Compound & Case & Functional & Remark & Net s spin on the atom (in its PAW sphere) [electrons] & Net p spin on the atom (in its PAW sphere) [electrons] & Net d spin on the atom (in its PAW sphere) [electrons] \\
\hline
low-density non-crystalline InGaZnO4 (mass density 5.24 g/cm³) & In atom (neighbours O at 2.09, 2.10 and 2.15 Å; H at 1.75 Å; nearest metal Ga at 3.05 Å; 1.75 Å from the defect) at an O vacancy holding one H (charge 0; as H on metal; the missing O was bonded to 2 In and 2 Zn; nearest metals In at 2.1 Å, Zn at 2.4 Å, In at 2.4 Å, Zn at 2.6 Å and Ga at 4.1 Å) & r²SCAN & a learned potential made the glass; this form is never the stable one in HSE06 & 0.028 & 0.019 & 0.001 \\